zinc-blende cadmium monosulfide (space group F-43m) by DFT-HSE06 => computed band gap 2.1 eV; vs experimental value: band gap 2.42 eV (sphalerite, 298 K)
TaCu2CsSe4 (space group Ama2) by DFT-HSE06 => computed band gap 2.7 eV
CuGa2AsTe2 (space group I-4m2) by DFT-HSE06 => computed band gap 0.9 eV
potassium hexachlorotantalate(V) (KTaCl6) (space group C2/c) by DFT-HSE06 => computed band gap 3.9 eV
Te2SeO7 (space group Pmn2_1) by DFT-HSE06 => computed band gap 4.5 eV
ZnCdTe2 (space group I-42d) by HSE06 with spin-orbit coupling => computed band gap 1.5 eV
Y2GaN3 (space group C2/c) by an optimally tuned hybrid with spin-orbit coupling => computed band gap 2.7 eV
PtLuSi2 (space group Cmcm) by DFT-r2SCAN => computed band gap 0.0 eV
Ta4MoFe (space group P-3m1) by DFT-r2SCAN => computed band gap 0.0 eV
MoSc2O6 (space group P321) by r²SCANh => computed band gap 3.5 eV
Si2CN4 (space group Pba2) by DFT-HSE06 => computed band gap 6.0 eV
Bi3Sr5N (space group P6_3/mcm) by DFT-HSE06 => computed band gap 0.0 eV
ZnMg2SeS2 (space group Cmc2_1) by r²SCAN+rVV10 => computed band gap 3.4 eV
GaMgAgSe3 (space group I-42d) by r²SCAN+rVV10 => computed band gap 1.4 eV
Er2Te4O11 (space group C2/c) by DFT-HSE06 (remark: 4f levels left out) => computed band gap 4.7 eV
Al2CuLiS4 (space group I-4) by DFT-HSE06 => computed band gap 3.6 eV